We ran PBEsol ΔSCF on r2SCAN+rVV10 geometries on a surface Ta atom (bonded to 5 N, and to F of the adsorbate; 0.6 Å below the adsorbate-free surface's top heavy atom; one of 2 alike) beside intact adsorbed BF3 on TaN(100) (cubic, clean, distorted) (coverage 0.65 per nm²) (remark: its lab check passed, but had no case like this; the thin slab distorts; the surface is metastable, as it has a lower form; the slab is probably too thin, so it may be 0.4 eV off; its calibration, in a metal, may not carry over) and found that its Ta 4f7/2 core-level binding energy relative to EF (calibrated against one experimental peak) is 23.80 eV.